Computed values

The Pd_Ti defect in rutile titania (charge +1, spin 1/2, about C1 symmetry, nucleus: Ti with 6 O at 1.80 to 2.16 Å, 2.16 Å from the atom with the most spin) was studied in DFT-HSE06 (remark: hardly checked against measurements for such a metal; a lower, rearranged state exists), where its principal value of A(⁴⁷Ti) with the smallest magnitude equals 2.34 MHz, its ⁴⁷Ti hyperfine matrix eigenvalue with the second-largest absolute value equals 2.72 MHz, its largest-magnitude principal value of the ⁴⁷Ti hyperfine tensor equals 2.96 MHz and its core-polarization contribution to the ⁴⁷Ti isotropic hyperfine coupling equals -0.69 MHz.